Computed values

[HSE06 + spin-orbit coupling] stannite HgCu2SiTe4 in I-42m: intrinsic electrical conductivity divided by the relaxation time at 600 K = 0.0086 ×10¹⁸ per Ω m s, intrinsic electrical conductivity divided by the relaxation time at 900 K = 0.13 ×10¹⁸ per Ω m s